Simulation summary

r2SCAN gives Hg_Zn at the (111) intrinsic stacking fault in cubic ZnTe (F4̄3m) (defect charge of 0) (remark: not checked against measurements) a segregation energy at the site closest to the fault plane (negative = bound) of -0.015 eV and a Δγ per 1% of sites (dilute random solution estimate) of 0.0 mJ/m².

DD-RSH-CAM gives a Ca-on-Al substitution (Ca_Al) in α-Al₂O₃ a closest calcium–oxygen distance, charge state +1 of 2.08 angstrom, a Δr(Ca) from the lattice site, q = +1 of 0.29 angstrom, a closest calcium–oxygen distance, charge state 0 of 2.08 angstrom, a Δr(Ca) from the lattice site, q = 0 of 0.30 angstrom, a closest calcium–oxygen distance, charge state -1 of 2.07 angstrom and a Δr(Ca) from the lattice site, q = -1 of 0.25 angstrom.

CCSD(T)//ωB97X-D3(BJ) predicts that electron attachment to an isolated B₂(OH)₄ molecule with dissociation into neutral HOBB(OH)₂ and the OH⁻ anion (parent molecule: tetrahydroxydiboron) (remark: not checked against measurements) has a thermochemical threshold at 0 K of 4.55 eV.

rev-vdW-DF2//r²SCAN+rVV10 predicts that tricarbonyl(trimethylenemethane)ruthenium adsorbed on a-HfO₂ with a surface OH coverage of 6.7 per nm² (1.19 nm² supercell) (remark: not checked against measurements; one patch of a glass that a learned potential made) has an E_ads of the molecule (negative = bound) of -0.68 eV.